According to optB88-vdW, SnSTe (P63mc) has a volume of 29.0 Å³ per atom.

At the PET-OMAD-S (machine-learned potential) level, a nanosheet of Al2TeSe shows a mean in-plane Young's modulus of the sheet of 56.52 N/m.

At the PET-MAD-S 1.6 (machine-learned potential) level, orthorhombic ZnSiP2 (Pmm2, no. 25) shows a volume of 18.9 Å³ per atom.

According to HSE06, cubic CaSi2 (P4132, no. 213) (using the SrSi2 cell parameters) has a calculated band gap of 0.00 eV. Experimentally, unstrained CaSi2 (Cc type, tetragonal) has a band gap of 0 eV (a metal, no gap).

At the PET-OMat-S+D3(BJ) (machine-learned potential) level, orthorhombic SrCaAsI (Pmm2, no. 25) ((001) plane strained biaxially by +1%) shows a volume of 43.6 Å³ per atom.

According to GFN1-xTB (tight binding), rhombohedral Co3NiSi8 (R-3m, no. 166) (uniaxial [1-100] strain of -3%, laterally clamped) has an energy relative to the unstrained cell of 8.868 meV/atom and a uniaxial stress, positive in tension of -7.174 GPa.

At the HSE06 level, orthorhombic BaSrTi2O6 (Pmm2, no. 25) (uniaxial strain ∥ [001]: +2.4%) shows a calculated band gap of 3.61 eV. Measurements on Ba0.5Sr0.5TiO3 (alloy, Pm-3m) find an optical gap of 3.05 eV (film, spin-coated at 5500 rpm on Si, annealed at 850 C, Tauc plot from reflectance).

At the PBE+D3(BJ) level, monoclinic As2Se3 (C2/m, no. 12) (uniaxial [001] strain of +2%, laterally clamped) shows a mean electron mass of 0.22 electron masses. Measurements on unstrained As2Se3 (phase not stated) find an electron mass of 0.36 m_e.

According to PBEsol, Ta3Al3C5 (P63/mmc) (at 10 GPa) has a volume of 10.6 Å³ per atom.

At the PBEsol level, trigonal Al3As2Sb (P3m1, no. 156) (+4.5% [11-20]/[1-100] shear strain) shows a hole mass (harmonic mean over directions) of 0.224 m_e, an energy relative to the unstrained cell of 6.012 meV/atom and a shear stress of 1.712 GPa.

At the PBEsol level, TaWN2 (Imm2) (+4.5% shear strain between [100] and [001]) shows a density of states within about 0.2 eV of the Fermi level of 0.353 states/eV per atom and a mean Fermi velocity of 5.379 10⁵ m/s.

According to LDA, a nanosheet of NbSSe (remark: doubtful) has a work function of 6.04 eV.